Ta<sub>2</sub>Se<sub>5</sub> (C2/m) by DFT-PBEsol => E<sub>form</sub> -0.34 eV per atom
In<sub>2</sub>Zn<sub>2</sub>RhPdTi<sub>2</sub> (P-4m2) by DFT-r2SCAN => cell volume per atom 16.1 Å^3/atom
TiGeSi2O8 (Immm), -1.6% biaxial strain in the (001) plane by optB88-vdW => cell volume per atom 8.9 Å^3/atom
Lu2Cl3I3 (P-6), on the lattice of La2Cl3I3 by DFT-PBEsol => average nearest-neighbor distance ⟨d<sub>NN</sub>⟩ 3.014 Å, average nearest-neighbor distance at the 9-coordinate Lu site 3.074 Å